{"formula": "NaCaClBr₂", "sg": "Cmcm", "xc": "SCAN+rVV10", "electron effective mass m* [m₀]": 0.36}
{"formula": "In₄Ga₃P₆As", "sg": "R3m", "case": "point defect Ge(P) (site 1 of 6), 1 in 18", "xc": "rVV10", "remark": "doubtful", "net spin magnetic moment per cell [μ_B]": 0.352, "max. atomic spin moment ms [μ_B]": 0.029}